amorphous SiO2 with 4.1 × 10¹⁴ Si-CH3 groups/cm², etch step (*O)2Si(CH3)2 + HF(g) + NH3(g) → (*O)2SiF(CH3) + CH4(g) + NH3(g) (HF replacing CH3, with NH3 as the proton's relay), at the Si atom initially bonded to two O (1.64, 1.65 Å) and two C (1.84, 1.85 Å), 1.84 Å bond cleaved, 1.45 nm² surface cell | HSE06-D3(BJ)//r2SCAN+rVV10 (remark: may include the release of crowding strain; one patch of a glass that a learned potential made; one site of one small amorphous model) | computed gap of the thin slab with its surface states (after the step, with any gaseous product gone): 7.31 eV | highest occupied level of the slab (after the step, with any gaseous product gone, relative to vacuum): -8.29 eV | lowest unoccupied level of the slab (after the step, with any gaseous product gone, relative to vacuum): -0.98 eV
H/Si(100)-(2×1) with H-Si-Si-H dimers, etch step (*Si)2(*SiH)SiH + HCl(g) → (*Si)(*SiH)SiHCl + *SiH (HCl breaking the Si-Si back bond; biaxially strained by +2%), cell area 1.23 nm² | r2SCAN+rVV10 (remark: its k-points omit Γ, so the gap may be too wide) | computed gap of the thin slab with its surface states (before the step): 1.65 eV | computed gap of the thin slab with its surface states (at the transition state): 1.59 eV | computed gap of the thin slab with its surface states (with the products adsorbed): 1.75 eV
(0001) face of beta-Si3N4 carrying 6.0 NH2 and 6.0 NH groups per square nanometer, etch step (*N)2(*NH)Si(OH) + HCl(g) → (*N)2SiCl(OH)···*NH2 (HCl adding across the Si-N back bond (to *NH)), cell area 1.50 nm² | r2SCAN+rVV10 | computed gap of the thin slab with its surface states (before the step): 3.91 eV
Si0.5Ge0.5(100)-(2×1), with one F on each dimer atom, etch step (*GeF)(*Si)2SiF + HF(g) → (*GeF)(*Si)SiF2 + *SiH (HF breaking the Si-Si back bond), at the Si that starts bonded to F at 1.60, Si at 2.35, Si at 2.36 and Ge at 2.47 Å, whose 2.36 Å bond breaks, 1.22 nm² cell | r2SCAN+rVV10 (remark: its k-points omit Γ, so the gap may be too wide; one random arrangement of the alloy) | computed gap of the thin slab with its surface states (before the step): 1.41 eV | computed gap of the thin slab with its surface states (at the transition state): 1.40 eV | computed gap of the thin slab with its surface states (with the products adsorbed): 1.57 eV